{"compound": "ZnO (zinc oxide)", "space_group": "P63mc, No. 186", "system": "prismatic SF lying in the (11-20) plane, periodic array of 1/2[1-101] faults at 31 Å intervals", "method": "HSE06 on r2SCAN geometries", "remark": "not checked against measurements; a shift away from the gap comes only from the repetition", "calculated band-gap shrinkage [eV]": 0.007, "VBM shift relative to the perfect crystal [eV]": 0.021, "CBM shift relative to the perfect crystal [eV]": 0.014}
{"compound": "GaN (gallium nitride)", "space_group": "P63mc, No. 186", "system": "cubic stacking band of 4 layers on (0001), two interfaces together, periodic repeat of 57 Å", "method": "DFT (r2SCAN)", "remark": "not checked against measurements", "calculated band-gap shrinkage [eV]": 0.168, "VBM shift relative to the perfect crystal [eV]": 0.089, "CBM shift relative to the perfect crystal [eV]": -0.078}
{"compound": "ZnS (zinc sulfide)", "space_group": "F-43m, No. 216", "system": "(111) intrinsic stacking fault, repeat distance 44 Å", "method": "DFT (r2SCAN)", "remark": "not checked against measurements; a shift away from the gap comes only from the repetition", "calculated band-gap shrinkage [eV]": -0.007, "VBM shift relative to the perfect crystal [eV]": 0.004, "CBM shift relative to the perfect crystal [eV]": 0.011}
{"compound": "Ge (germanium)", "space_group": "Fd-3m, No. 227", "system": "(111) intrinsic stacking fault, ε_zz = −3% (z ∥ plane normal), enthalpy at the corresponding fixed σ_zz, repeat distance 45 Å", "method": "TASK on r2SCAN geometries", "remark": "not checked against measurements; a shift away from the gap comes only from the repetition", "calculated band-gap shrinkage [eV]": 0.088, "VBM shift relative to the perfect crystal [eV]": -0.033, "CBM shift relative to the perfect crystal [eV]": -0.121}